Calculated properties

compound & case & functional & remark & vibrational frequency in the harmonic approximation [cm-1] \\
\hline
α-cristobalite SiO$_{2}$(101) slab bearing 4.9 single silanols (≡Si-OH) per square nanometer of surface & band of the bend of OH bonded to Si (mixed with the Si-O stretch of OH bonded to Si; motion of the slab's own bonds; the 2nd highest in wavenumber of 3 such; one mode per cell) at the reacting site before the step B-O-H* + HfCl4 → B-O-HfCl3* + HCl (earlier: BCl3 binds at O-H and loses Cl as HCl, then H2O replaces the grafted group's Cl with OH, releasing HCl (twice)), 1.6 nm² cell & PBEsol & such values missed their lab check in r2SCAN+rVV10 & 944 \\
(0001)-oriented β-Si$_{3}$N$_{4}$ with 6.0 NH$_{2}$ and 6.0 NH surface species per nm² & band of the antisymmetric N-H stretch of NH2 bonded to Si (one mode per cell) at the reacting site before the step N-H* + N-HfCl3* → (N)2HfCl2* + HCl (earlier: HfCl4 binds at N-H and loses Cl as HCl), 1.5 nm² cell & PBEsol & such values missed their lab check in r2SCAN+rVV10 & 3547 \\